Computed values

Calculations on NbO2 (niobium dioxide) (#225) with DFT (r2SCAN) yield a density of 6.752 g/cm³, a mean distance to the nearest neighbour of 2.153 Å, a lattice constant a of 4.972 Å and a shortest distance from Nb to another atom of 2.153 Å. In the lab, NbO2 (tetragonal, I41/a) shows a density of 5.9 g/cm³ (theoretical density).
Calculations on RuMoWTiO8 (Pm) with DFT (PBEsol) yield a density of 7.175 g/cm³, a mean distance to the nearest neighbour of 1.930 Å, a lattice constant a of 4.768 Å, a lattice constant b of 2.847 Å, a lattice constant c of 9.493 Å and a β of the conventional cell of 91.18 °.
With DFT (PBEsol), we obtain for CsCl-type thallium(I) bromide a density of 7.914 g/cm³, a mean distance to the nearest neighbour of 3.384 Å, a lattice constant a of 3.907 Å and a mean distance from the Br site to its 8 nearest neighbours of 3.384 Å. In the lab, TlBr (Pm-3m) shows a density of 7.5 g/cm³ (298 K) and a = 3.97 Å (CsCl type, 298 K).
Calculations on AuPO2 (#166) with DFT (PBE) yield a density of 8.034 g/cm³, a mean distance to the nearest neighbour of 2.096 Å, a lattice constant a of 3.132 Å, a lattice constant c of 18.97 Å and a mean distance from the P site to its 6 nearest neighbours of 2.100 Å.
With DFT (PBE), we obtain for TaNb3CO3 (R3m) a density of 9.440 g/cm³, a mean distance to the nearest neighbour of 2.226 Å, a lattice constant a of 3.009 Å, a lattice constant c of 34.99 Å and a mean distance from the O site to its 6 nearest neighbours of 2.325 Å.
With DFT (r2SCAN), we obtain for perovskite KZnF3 (Pm-3m) (-2.25% uniaxial strain along [001]) a density of 4.077 g/cm³, a mean distance to the nearest neighbour of 2.175 Å, a shortest distance from Zn to its first shell of neighbours of 1.980 Å, a longest distance from Zn to its first shell of neighbours of 2.038 Å and a mean transverse strain of 0.643 %. In the lab, unstrained KZnF3 (cubic perovskite, Pm-3m) shows a density of 4.024 g/cm³ (295 K, X-ray density).
With DFT (PBEsol), we obtain for SrGeSb (#146) a density of 5.183 g/cm³, a mean distance to the nearest neighbour of 2.838 Å, a lattice constant a of 10.42 Å, a lattice constant c of 11.54 Å and a mean distance from the Ge site to its 3 nearest neighbours of 2.635 Å.
Calculations on VSn3S7Se (P3m1) with PBE+D3(BJ) yield a density of 4.536 g/cm³, a mean distance to the nearest neighbour of 2.535 Å, a lattice constant a of 3.590 Å, a lattice constant c of 23.30 Å and a mean distance from the V site to its 6 nearest neighbours of 2.486 Å.